First-principles data

Within harmonic transition-state theory on optB88-vdW//rev-vdW-DF2, the elementary step TaCl* → Ta* + Cl* on the Si-terminated TaSi₂(101̄2) surface bearing 15.7 pre-adsorbed Si per nm² (slab area 1.53 × 10⁻¹⁴ cm² per cell) (remark: the same calculation in rev-vdW-DF2 missed its lab check on clean surfaces' barriers; an adsorbed state may be short-lived; the layer has a lower arrangement that the search missed; the surface itself rearranges; the layer rearranges into a higher form than its reference, and a lower one may exist; the layer is metastable; only an estimate, as no saddle converged) is found to have a log10 of the forward rate constant in s⁻¹ at 200 °C of -0.5, a log10 of the forward rate constant in s⁻¹ at 300 °C of 1.7 and a log10 of the forward rate constant in s⁻¹ at 400 °C of 3.3. Within LC-ωPBE-D3(BJ)/SMD//B3LYP-D4 with no outer waters, the aqueous conversion of [Co(C2H3O2)(OH)(H2O)4]⁺ (octahedral, singlet, ligand bound by 1 carboxyl O) to [Co(C2H3O2)(OH)(H2O)3]⁺ (octahedral, singlet, ligand bound by 2 carboxyl O) (balanced by liquid water; ligand, in any protonation state: acetate) (remark: not checked against measurements) is found to have a change in standard Gibbs free energy at 25 °C of 4.6 kJ mol⁻¹. Within HSE06+D3(BJ)//r²SCAN+rVV10, In_4 on clean InP(110) (lowest-energy isomer identified, without surface reaction) (remark: the same calculation in r2SCAN+rVV10 missed its lab check; the flat form isn't level) is found to have an energy gain per atom on clustering of isolated adatoms (positive if clustering is favorable) of 0.32 eV, a per-atom atomization energy of the supported cluster, to free atoms and the bare surface of 2.44 eV and a dissociation energy into adsorbed 2-atom and 2-atom clusters of 0.78 eV. Within r2SCAN, an O atom (bonded to 3 Ga; 3.94 Å from the defect) at an O vacancy (charge +2; the missing O was bonded to 1 In and 2 Ga; nearest metals Ga at 2.1 Å, In at 2.3 Å, Ga at 2.4 Å, Ga at 3.0 Å and In at 3.5 Å) in non-crystalline In-Ga oxide of metal composition In:Ga = 1:1 (remark: such values missed their lab check; a learned potential made the glass) is found to have a C_Q(¹⁷O) of 4.50 MHz and a η (EFG) of 0.34.